Calculated properties

rev-vdW-DF2 gives the band of the bend of OH bonded to Si (one mode per cell) at the reacting site after the step O-HfCl(OH)2* + H2O → O-Hf(OH)3* + HCl (earlier: HfCl4 binds at O-H and loses Cl as HCl, then H2O replaces the grafted group's Cl with OH, releasing HCl (twice)) on α-cristobalite SiO2(101) with 4.9 single silanols per nm² (1.6 nm² cell) (remark: not checked against measurements; the product may have lower forms) an out-of-plane IR intensity per cell of 24 km/mol.